formula & space group & functional & density of states at the Fermi level [per eV per atom] \\
\hline
Ni8Ga2P & Immm & r2SCAN & 0.56 \\
Y5AgAu2 & I4/mcm & r2SCAN & 0.91 \\
ZrNiZnAl & F-43m & r2SCAN & 0.37 \\
Cs2TcP2 & Ibam & r2SCAN+rVV10 & 0.59 \\